First-principles data

Formula; Symmetry; Case; Functional; Result
rhombohedral PtPdSi4; #166; -; PBE; density of states within about 0.2 eV of the Fermi level 0.465 states/eV per atom
PtNiGe2; Pmc21; (010) surface, 5.9 Å film; LDA; density of states within about 0.2 eV of the Fermi level 0.609 states/eV per atom
MoTiC2; P-6m2; -; PBE; "density of states within about 0.2 eV of the Fermi level 0.398 states/eV per atom; mean Fermi velocity 5.731 10⁵ m/s"
Ag2In5; C2/m; (001) surface, 21.3 Å film; PBEsol; density of states within about 0.2 eV of the Fermi level 0.428 states/eV per atom